* CsMnMoCl6 [#149]: hybrid DFT (HSE06) sizes of the largest moments within atomic spheres (Mn) 4.51 μB, sizes of the largest moments within atomic spheres (Mo) 2.13 μB
* GaCr(BO3)2 [#148]: hybrid DFT (HSE06) sizes of the largest moments within atomic spheres (Cr) 2.50 μB
* NiCoCrO4 [P41]: hybrid DFT (HSE06) sizes of the largest moments within atomic spheres (Cr) 2.44 μB, sizes of the largest moments within atomic spheres (Ni) 1.66 μB
* LiCoPaO4 [Imma]: hybrid DFT (HSE06) sizes of the largest moments within atomic spheres (Co) 2.62 μB
* Ce(CO3)F [P-62c]: hybrid DFT (HSE06) sizes of the largest moments within atomic spheres (Ce) 0.95 μB
* Fr2MoOF5 [#107]: hybrid DFT (HSE06) sizes of the largest moments within atomic spheres (Mo) 0.45 μB
* HgReF6 [#2]: hybrid DFT (HSE06) sizes of the largest moments within atomic spheres (Re) 0.85 μB, sizes of the largest moments within atomic spheres (Hg) 0.35 μB
* NiNb2O6 [P42/mnm]: hybrid DFT (HSE06) sizes of the largest moments within atomic spheres (Ni) 1.72 μB
* CoSn3Te [#4]: hybrid DFT (HSE06) sizes of the largest moments within atomic spheres (Co) 0.54 μB
* Rb2NbI5Br [I4mm]: hybrid DFT (HSE06) sizes of the largest moments within atomic spheres (Nb) 0.69 μB
* Li2CuP2O7 [C2/c]: hybrid DFT (HSE06) sizes of the largest moments within atomic spheres (Cu) 0.77 μB
* Ca2PbCuF8 [P-1]: hybrid DFT (HSE06) sizes of the largest moments within atomic spheres (Cu) 0.81 μB
* C16H16Au2Cl4CuN10 [#12]: hybrid DFT (HSE06) sizes of the largest moments within atomic spheres (Cu) 0.75 μB
* LiPaMoO4 [C2/m]: hybrid DFT (HSE06) sizes of the largest moments within atomic spheres (Mo) 1.56 μB
* NaAc2WO6 [#148]: hybrid DFT (HSE06) sizes of the largest moments within atomic spheres (W) 0.41 μB
* Rb3Hg2NiF9 [#164]: hybrid DFT (HSE06) sizes of the largest moments within atomic spheres (Ni) 1.75 μB